DFT results

With r2SCAN+U, we obtain for RbCr3O5 (C2/m) an energy of formation of -2.3 eV/atom.
With r2SCAN+rVV10, we obtain for Ca5GeSb2 (Pnma) an energy of formation of -1.1 eV/atom.